Simulation summary

At the HSE06 level, AuLa2Ba [P4mm] shows a single-crystal elastic constant C13 of 17.26 GPa, a single-crystal elastic constant C33 of 33.79 GPa, a single-crystal elastic constant C44 of 13.33 GPa, a VRH Poisson's ratio of 0.283, a polycrystalline longitudinal elastic wave velocity vl of 2.500 km s⁻¹ and an aggregate shear-wave velocity VS of 1.374 km s⁻¹.
At the HSE06 level, AuFe2Zn [P4/mmm] shows a single-crystal elastic constant C13 of 83.02 GPa, a single-crystal elastic constant C33 of 182.4 GPa, a single-crystal elastic constant C44 of 65.75 GPa, a maximum site-projected spin moment of 3.303 μB, a VRH Poisson's ratio of 0.307 and a polycrystalline longitudinal elastic wave velocity vl of 4.328 km s⁻¹.
At the PBEsol level, CdLiKS2 [I-4m2] shows a single-crystal elastic constant C13 of 12.27 GPa, a single-crystal elastic constant C33 of 46.47 GPa, a single-crystal elastic constant C44 of 3.36 GPa and a VRH Poisson's ratio of 0.329.
At the PBEsol level, PtPd5V2 [I4/mmm] (remark: not the ground state) shows a single-crystal elastic constant C13 of 176.4 GPa, a single-crystal elastic constant C33 of 314.4 GPa, a single-crystal elastic constant C44 of 134.4 GPa, a maximum site-projected spin moment of 1.312 μB, a VRH Poisson's ratio of 0.304 and a polycrystalline longitudinal elastic wave velocity vl of 5.432 km s⁻¹.
At the r²SCAN level, Sc2Se3 [R-3c] shows a single-crystal elastic constant C13 of 52.91 GPa, a single-crystal elastic constant C33 of 115.8 GPa, a single-crystal elastic constant C44 of 40.35 GPa, a VRH Poisson's ratio of 0.300, a polycrystalline longitudinal elastic wave velocity vl of 5.110 km s⁻¹ and an aggregate shear-wave velocity VS of 2.731 km s⁻¹.
According to PBEsol, ordered Zr0.5Ti0.5As [R-3m] has a single-crystal elastic constant C13 of 101.2 GPa, a single-crystal elastic constant C33 of 179.8 GPa, a single-crystal elastic constant C44 of 104.3 GPa, a direction-averaged ωp of 4.724 eV, a free-carrier plasma energy in the ab plane of 4.678 eV and a free-carrier plasma energy in the c direction of 4.815 eV.
At the LDA level, AuRb5I4 [I4/mmm] shows a single-crystal elastic constant C13 of 3.09 GPa, a single-crystal elastic constant C33 of 42.98 GPa, a single-crystal elastic constant C44 of 1.90 GPa, a VRH Poisson's ratio of 0.336, a polycrystalline longitudinal elastic wave velocity vl of 2.396 km s⁻¹ and an aggregate shear-wave velocity VS of 1.191 km s⁻¹.
At the PBEsol level, Al2AgLiTe4 [I-4] shows a single-crystal elastic constant C13 of 32.80 GPa, a single-crystal elastic constant C33 of 50.39 GPa, a single-crystal elastic constant C44 of 20.31 GPa, a VRH Poisson's ratio of 0.329, a polycrystalline longitudinal elastic wave velocity vl of 3.499 km s⁻¹ and an aggregate shear-wave velocity VS of 1.768 km s⁻¹.
According to PBEsol, ordered In0.5Al0.5Te [R-3m] has a single-crystal elastic constant C13 of 30.81 GPa, a single-crystal elastic constant C33 of 38.68 GPa, a single-crystal elastic constant C44 of 24.53 GPa, a direction-averaged ωp of 3.761 eV, a free-carrier plasma energy in the ab plane of 3.538 eV and a free-carrier plasma energy in the c direction of 4.173 eV.
According to PBEsol, LiCd2GaSe4 [I-4] has a single-crystal elastic constant C13 of 36.85 GPa, a single-crystal elastic constant C33 of 57.58 GPa, a single-crystal elastic constant C44 of 21.33 GPa, a VRH Poisson's ratio of 0.335, a polycrystalline longitudinal elastic wave velocity vl of 3.624 km s⁻¹ and an aggregate shear-wave velocity VS of 1.806 km s⁻¹.
At the PBEsol level, BeSiSb2 [I-42d] shows a single-crystal elastic constant C13 of 41.50 GPa, a single-crystal elastic constant C33 of 103.1 GPa, a single-crystal elastic constant C44 of 49.96 GPa, a VRH Poisson's ratio of 0.229, a polycrystalline longitudinal elastic wave velocity vl of 4.936 km s⁻¹ and an aggregate shear-wave velocity VS of 2.925 km s⁻¹.
At the HSE06 level, Ga3InP3Sb [P3m1] shows a single-crystal elastic constant C13 of 32.37 GPa, a single-crystal elastic constant C33 of 159.6 GPa, a single-crystal elastic constant C44 of 34.71 GPa, a VRH Poisson's ratio of 0.251, a Vickers hardness (empirical model) of 6.391 GPa and a polycrystalline longitudinal elastic wave velocity vl of 5.198 km s⁻¹.
At the PBEsol level, Pb2TlRbCl6 [R3] shows a single-crystal elastic constant C13 of 18.83 GPa, a single-crystal elastic constant C33 of 20.20 GPa, a single-crystal elastic constant C44 of 8.41 GPa, a VRH Poisson's ratio of 0.381, a polycrystalline longitudinal elastic wave velocity vl of 2.530 km s⁻¹ and an aggregate shear-wave velocity VS of 1.108 km s⁻¹.
At the PBEsol level, CaTaN2 [R-3m] shows a single-crystal elastic constant C13 of 113.0 GPa, a single-crystal elastic constant C33 of 402.0 GPa, a single-crystal elastic constant C44 of 155.8 GPa, a VRH Poisson's ratio of 0.205, a polycrystalline longitudinal elastic wave velocity vl of 6.953 km s⁻¹ and an aggregate shear-wave velocity VS of 4.234 km s⁻¹.
At the PBEsol level, Ca3BAsO3 [P63/mmc] shows a single-crystal elastic constant C13 of 30.48 GPa, a single-crystal elastic constant C33 of 101.7 GPa, a single-crystal elastic constant C44 of 35.62 GPa, a VRH Poisson's ratio of 0.225, a polycrystalline longitudinal elastic wave velocity vl of 6.392 km s⁻¹ and an aggregate shear-wave velocity VS of 3.808 km s⁻¹.
According to PBEsol, La2SiO5 [I41/amd] has a single-crystal elastic constant C13 of 87.06 GPa, a single-crystal elastic constant C33 of 149.9 GPa, a single-crystal elastic constant C44 of 54.47 GPa, a VRH Poisson's ratio of 0.318, a polycrystalline longitudinal elastic wave velocity vl of 6.377 km s⁻¹ and an aggregate shear-wave velocity VS of 3.292 km s⁻¹.